DFT results

compound	symmetry	system	functional	remark	result	experiment
α-B	-	at 7.5 GPa	r2SCAN	-	calculated lowest direct bandgap 1.846 eV	B (amorphous): smallest direct gap = 1.38 eV (film, from spectral dependence of imaginary permittivity, optical constants)
cubic VRu$_{2}$Mg	Fm-3m, no. 225	at 10 GPa	HISS+SOC	-	density of states within about 0.2 eV of the Fermi energy 0.596 states/eV per atom; Fermi velocity averaged over the Fermi surface 4.615 10⁵ m/s	-
cubic Mn$_{2}$CoGe	F-43m, no. 216	+1.5% shear strain between [110] and [001]	r2SCAN	doubtful: the run may have ended in a false, metastable or unconverged electronic or spin state	density of states within about 0.2 eV of the Fermi energy 0.450 states/eV per atom; Fermi velocity averaged over the Fermi surface 4.261 10⁵ m/s; degree of spin polarisation around E$_{F}$ -17.46 %; maximum spin magnetic moment on a single atom 3.839 Bohr magnetons; strain-induced change in total energy 0.698 meV/atom; shear component of the stress tensor 1.090 GPa	-
cubic MnCo$_{2}$Sn	Fm-3m, no. 225	+1.12% shear strain between [110] and [001]	HSE06	doubtful	strain-induced change in total energy 0.546 meV/atom; shear component of the stress tensor 1.039 GPa	-
trigonal InGa$_{5}$P$_{5}$As	P3m1, no. 156	-	TM	doubtful: it includes the strain energy of another functional's geometry	formation energy per atom -0.30 eV per atom	-
O1-NiO2	P-3m1	+1.5% uniaxial strain along [1-100], other dimensions held	r2SCAN+rVV10	-	calculated lowest direct bandgap 1.333 eV	-
TiSi4C5	P3m1	-	PBEsol+SOC	-	electron effective mass 1.17 m0	-
hexagonal TiGe$_{2}$	P6$_{2}$22, no. 180	-	PBEsol	without LO-TO splitting	highest optical phonon frequency at Γ 279 cm^-1	-